{"compound": "Ag4Zn8Al", "space_group": "Pmm2", "method": "r2SCAN", "optical reflectivity R at 450 nm [%]": 69, "optical reflectivity R at 550 nm [%]": 66, "optical reflectivity R at 633 nm [%]": 68, "optical reflectivity R at 650 nm [%]": 69}
{"compound": "Sr8Cu3In4N5", "space_group": "Immm, orthorhombic", "method": "r2SCAN", "optical reflectivity R at 450 nm [%]": 44, "optical reflectivity R at 550 nm [%]": 43, "optical reflectivity R at 633 nm [%]": 44, "optical reflectivity R at 650 nm [%]": 44}